{"formula": "Nb2W2S5TeSe2", "sg": "Pm", "xc": "DFT (LDA)", "remark": "doubtful: the average over energy may be far from the value at the Fermi level itself, and can even change the other way", "DOS near E_F (about ±0.4 eV) [states/eV per atom]": 0.348}